chalcopyrite magnesium silicon arsenide (I4̄2d, No. 122) by HSE06 -> HSE06 Fermi surface complexity factor for electrons 1, smallest principal electron effective mass (HSE06) 0.33 m₀, m_e* (HSE06, heaviest direction) 0.39 m₀, minimum vertical separation between the two lowest conduction bands near the CBM (HSE06) 0.73 eV, assured electron Fermi-surface complexity factor N_v*K* at the HSE06 level 1, assured m*_DOS,e (HSE06) 0.34 m₀
Ga₂MgGeN₄ (I4̄2m, No. 121) by HSE06 -> HSE06 Fermi surface complexity factor for electrons 1, smallest principal electron effective mass (HSE06) 0.23 m₀, m_e* (HSE06, heaviest direction) 0.23 m₀, minimum vertical separation between the two lowest conduction bands near the CBM (HSE06) 0.96 eV, assured electron Fermi-surface complexity factor N_v*K* at the HSE06 level 1, assured m*_DOS,e (HSE06) 0.22 m₀
In₄ZnP₄S (R3m, No. 160) by HSE06 -> HSE06 Fermi surface complexity factor for electrons 0.9, smallest principal electron effective mass (HSE06) 0.12 m₀, m_e* (HSE06, heaviest direction) 0.12 m₀, minimum vertical separation between the two lowest conduction bands near the CBM (HSE06) 0.64 eV, assured electron Fermi-surface complexity factor N_v*K* at the HSE06 level 0.9, assured m*_DOS,e (HSE06) 0.11 m₀
zinc indium selenide (I4̄, No. 82) by HSE06 -> HSE06 Fermi surface complexity factor for electrons 0.9, smallest principal electron effective mass (HSE06) 0.15 m₀, m_e* (HSE06, heaviest direction) 0.18 m₀, minimum vertical separation between the two lowest conduction bands near the CBM (HSE06) 1.47 eV, assured electron Fermi-surface complexity factor N_v*K* at the HSE06 level 0.9, assured m*_DOS,e (HSE06) 0.15 m₀
Zn₂K₂O₃ (P2₁/c, No. 14) by HSE06 -> HSE06 Fermi surface complexity factor for electrons 1, smallest principal electron effective mass (HSE06) 0.31 m₀, m_e* (HSE06, heaviest direction) 0.35 m₀, assured electron Fermi-surface complexity factor N_v*K* at the HSE06 level 0.97, assured m*_DOS,e (HSE06) 0.31 m₀, smallest HSE06 direct gap between the first and second conduction bands near the band edge (up to 5 eV) 3.86 eV
MgIn2S4 (Fd-3m) by HSE06 -> HSE06 Fermi surface complexity factor for electrons 2.3, smallest principal electron effective mass (HSE06) 0.39 m₀, m_e* (HSE06, heaviest direction) 0.39 m₀, minimum vertical separation between the two lowest conduction bands near the CBM (HSE06) 0.01 eV, assured electron Fermi-surface complexity factor N_v*K* at the HSE06 level 2.3, assured m*_DOS,e (HSE06) 0.68 m₀
BeZn₂O₃ (Imm2, No. 44) by HSE06 -> HSE06 Fermi surface complexity factor for electrons 1, smallest principal electron effective mass (HSE06) 0.34 m₀, m_e* (HSE06, heaviest direction) 0.35 m₀, assured electron Fermi-surface complexity factor N_v*K* at the HSE06 level 1, assured m*_DOS,e (HSE06) 0.33 m₀, average effective mass of the heavier carrier (HSE06) 1.199 m₀
FeSi-type ruthenium monosilicide by HSE06 -> HSE06 Fermi surface complexity factor for electrons 21.5, smallest principal electron effective mass (HSE06) 1.66 m₀, m_e* (HSE06, heaviest direction) 1.66 m₀, minimum vertical separation between the two lowest conduction bands near the CBM (HSE06) 0.05 eV, assured electron Fermi-surface complexity factor N_v*K* at the HSE06 level 16.6, assured m*_DOS,e (HSE06) 9.83 m₀
hafnium oxysulfide (P2₁3, No. 198) by HSE06 -> HSE06 Fermi surface complexity factor for electrons 3.3, smallest principal electron effective mass (HSE06) 1.23 m₀, m_e* (HSE06, heaviest direction) 1.23 m₀, minimum vertical separation between the two lowest conduction bands near the CBM (HSE06) 0.04 eV, assured electron Fermi-surface complexity factor N_v*K* at the HSE06 level 3.3, assured m*_DOS,e (HSE06) 2.75 m₀
Hg₃Tl₂Te₄ (C2/c, No. 15) by HSE06 -> HSE06 Fermi surface complexity factor for electrons 1, smallest principal electron effective mass (HSE06) 0.15 m₀, m_e* (HSE06, heaviest direction) 0.23 m₀, minimum vertical separation between the two lowest conduction bands near the CBM (HSE06) 0.35 eV, assured electron Fermi-surface complexity factor N_v*K* at the HSE06 level 0.9, assured m*_DOS,e (HSE06) 0.14 m₀
Ga₂CuAsSe₂ (I4̄m2, No. 119) by HSE06 -> HSE06 Fermi surface complexity factor for electrons 0.9, smallest principal electron effective mass (HSE06) 0.10 m₀, m_e* (HSE06, heaviest direction) 0.10 m₀, minimum vertical separation between the two lowest conduction bands near the CBM (HSE06) 1.52 eV, assured electron Fermi-surface complexity factor N_v*K* at the HSE06 level 0.9, assured m*_DOS,e (HSE06) 0.09 m₀
α-ZnP2 (P43212) by HSE06 -> HSE06 Fermi surface complexity factor for electrons 2.9, smallest principal electron effective mass (HSE06) 0.83 m₀, m_e* (HSE06, heaviest direction) 0.85 m₀, minimum vertical separation between the two lowest conduction bands near the CBM (HSE06) 0.08 eV, assured electron Fermi-surface complexity factor N_v*K* at the HSE06 level 2.9, assured m*_DOS,e (HSE06) 1.73 m₀
silicon monoselenide (C2/m, No. 12) by HSE06 -> HSE06 Fermi surface complexity factor for electrons 1.3, smallest principal electron effective mass (HSE06) 0.21 m₀, m_e* (HSE06, heaviest direction) 1.03 m₀, minimum vertical separation between the two lowest conduction bands near the CBM (HSE06) 1.27 eV, assured electron Fermi-surface complexity factor N_v*K* at the HSE06 level 1.3, assured m*_DOS,e (HSE06) 0.45 m₀
Si₂BP (R3m, No. 160) by HSE06 -> HSE06 Fermi surface complexity factor for electrons 7.1, smallest principal electron effective mass (HSE06) 0.26 m₀, m_e* (HSE06, heaviest direction) 0.31 m₀, minimum vertical separation between the two lowest conduction bands near the CBM (HSE06) 0.35 eV, assured electron Fermi-surface complexity factor N_v*K* at the HSE06 level 7.1, assured m*_DOS,e (HSE06) 1.09 m₀
InZnON (Pca2₁, No. 29) by HSE06 -> HSE06 Fermi surface complexity factor for electrons 0.9, smallest principal electron effective mass (HSE06) 0.14 m₀, m_e* (HSE06, heaviest direction) 0.16 m₀, assured electron Fermi-surface complexity factor N_v*K* at the HSE06 level 0.9, assured m*_DOS,e (HSE06) 0.14 m₀, smallest HSE06 direct gap between the first and second conduction bands near the band edge (up to 5 eV) 3.39 eV
spinel zinc gallium oxide by HSE06 -> HSE06 Fermi surface complexity factor for electrons 1, smallest principal electron effective mass (HSE06) 0.28 m₀, m_e* (HSE06, heaviest direction) 0.28 m₀, assured electron Fermi-surface complexity factor N_v*K* at the HSE06 level 1, assured m*_DOS,e (HSE06) 0.28 m₀, smallest HSE06 direct gap between the first and second conduction bands near the band edge (up to 5 eV) 3.56 eV